Calculated properties

| crystal | symmetry | system | theory | energy per atom referenced to the I4/m structure [meV/atom] |
|---|---|---|---|---|
| NbCl5 | Cmcm | - | r2SCAN+D3(BJ)-ATM | 373.8 |
| cubic perovskite PTO | - | Pmmm initial structure | DFT (PBEsol) | 3.00 |